## Al4Sb3P (space group P-43m), +1% uniaxial strain along [111]
PBEsol results
remark: without LO-TO splitting
top optical phonon: 361 cm-1

## ordered Zn0.5Cd0.5Te (space group P-4m2, #115), (001) in-plane biaxial strain of +2.4%
LDA results
lowest optical phonon at the zone centre (negative if imaginary): 46.42 cm⁻¹

## ordered Mg0.5Cd0.25Zn0.25O (space group Pm, #6), shear strain of +2.25% between the [001] and [010] directions
r2SCAN results
computed smallest direct gap: 1.616 eV

## ordered In0.75Al0.25As (space group Cm, #8), under biaxial strain of -1.5% in the (001) plane, other dimensions fixed
PET-OMAD-S (machine-learned potential) results
energy relative to the unstrained cell: 5.025 meV/atom
mean in-plane stress, positive in tension: -2.083 GPa